{"formula": "In₂Te₅(I)", "xc": "r2SCAN+rVV10", "computed bandgap [eV]": 1.05}
{"formula": "Fe3Co4", "sg": "I4/mmm", "xc": "r2SCAN meta-GGA", "shear elastic modulus [GPa]": 96, "modulus of elasticity in tension [GPa]": 248}
{"formula": "Zr₉TiIn₂", "sg": "P4/mmm", "xc": "r2SCAN meta-GGA", "formation enthalpy [eV/atom]": -0.17}
{"formula": "Li2SnSe3", "sg": "Cc", "xc": "r2SCAN+rVV10", "density [g cm⁻³]": 4.04, "energy above the convex hull of competing phases [meV atom⁻¹]": -7, "crystal binding energy relative to isolated atoms [eV/atom]": 3.41, "lab value": "Li2SnSe3 (monoclinic): density 4.078 g/cm³ (single crystal, calculated from X-ray cell)"}